With r2SCAN meta-GGA, we obtain for a near-interface Si dangling bond with three O back-bonds at SiO2/Si(110) (4.3 Å into the amorphous SiO2 from interface 2, total charge 0, reaction: Si• + HCl → Si-Cl + H) (remark: one path at one site in one model; not checked against measurements) a ΔE(∞), reactants and products each at infinite separation of -0.22 eV. With RPBE//r²SCAN+rVV10, we obtain for the reaction GaBr2* + F* + HBr(g) → GaBr3* + HF(g) at the added Ga atom (originally bonded to 6 F) on GaF3(01-12) with one added GaF3 unit (2.01 nm² slab cell) (remark: not checked against measurements; a state may be metastable) a reaction energy of ligand uptake of -0.09 eV. With r2SCAN meta-GGA, we obtain for an O atom (bonded to 2 In and 1 Ga at 1.85 to 2.09 Å) in amorphous In-Ga oxide (In:Ga = 1:1) (defect-free, quenched sample 5) (remark: such values missed their lab check; a learned potential made the glass) a ¹⁷O C_Q of 5.89 MHz and an electric-field-gradient (EFG) asymmetry η of 0.41. With r²SCAN + T-matrix and Boltzmann transport, we obtain for an interstitial iron atom in alpha-Ge (1×10^20 uncharged defects per cm³, each with 2 unpaired electrons) (remark: this method missed its lab check; leaves out scattering by the defect's spin or reorientation; sensitive to a small gap between the defect's levels) an average phonon-defect scattering rate at 0.5 THz of 0.023 ns⁻¹, an average phonon-defect scattering rate at 1 THz of 0.47 ns⁻¹, an average phonon-defect scattering rate at 1.5 THz of 4.5 ns⁻¹, an average phonon-defect scattering rate at 2 THz of 48 ns⁻¹, an average phonon-defect scattering rate at 3 THz of 41 ns⁻¹ and an average phonon-defect scattering rate at 4 THz of 37 ns⁻¹.